Simulation summary

We ran OFR2 on Zr2AuGa (Pmmm) and found that its formation enthalpy is -0.5 eV per atom.

We ran HSE06+D3(BJ) on Sn2PtPdS8 (P-1, No. 2) (+1.2% biaxial strain in the (100) plane) (remark: without LO-TO splitting) and found that its maximum zone-center phonon frequency (no LO-TO splitting) is 357 cm^-1.

When ordered LuAl0.5In0.5O3 (P2_1/c, No. 14) is calculated with DFT-r2SCAN, the formation enthalpy is -3.2 eV per atom.

We ran DFT-PBEsol on Hf2Nb2CN (Cmmm) and found that its lowest optical phonon frequency at Γ (imaginary shown as negative) is -40.19 cm^-1.

We ran DFT-PBEsol on CdAg2GeS4 (I-42m, No. 121) (+2% uniaxial strain along [100], other dimensions held) and found that its lowest optical phonon frequency at Γ (imaginary shown as negative) is 38.43 cm^-1.

When MgCa2O3 (P-3m1, No. 164) is calculated with DFT (LDA), the harmonic mean of the directional hole effective masses is 0.870 m_e, the Hill-averaged shear modulus GH is 89.74 GPa, the VRH-averaged elastic modulus E is 221.9 GPa, the c11 is 249.2 GPa and the c12 is 87.60 GPa.

We ran DFT-HSE06 on ZrSc2Ba3O9 (P-3m1, No. 164) and found that its formation enthalpy is -3.0 eV per atom.

When ReNCl4 (I4, No. 79) (at 4 GPa) is calculated with r2SCAN+rVV10, the mean atomic volume is 20 A^3/atom.

When LiN3 (R-3m, No. 166) is calculated with DFT-r2SCAN (remark: doubtful), the harmonic mean of the directional hole effective masses is 2.024 m_e.

We ran EV93 on Cd2SnCs2Te4 (C2/m, No. 12) (on the lattice of Rb2SnCd2Te4) and found that its calculated band-gap energy is 1.0 eV.

We ran r2SCAN+D3(BJ) on AgAlTe2 (I-42d) (+1.6% biaxial strain in the (110) plane) and found that its strain energy per atom is 3.757 meV per atom and its average in-plane stress (tensile positive) is 1.245 GPa.

When wurtzite BeS (P6_3mc, No. 186) (-1% biaxial strain in the (0001) plane) is calculated with PET-MAD-S 1.6 (machine-learned potential), the lattice thermal conductivity (κxx + κyy + κzz)/3 at 300 K is 144.5 W/m·K, the κL (⊥ c, 300 K) is 151.7 W/m·K, the c-axis lattice thermal conductivity at 300 K is 130.1 W/m·K and the isotropic average of the lattice thermal conductivity tensor at 300 K in the absence of isotopic disorder is 155.8 W/m·K.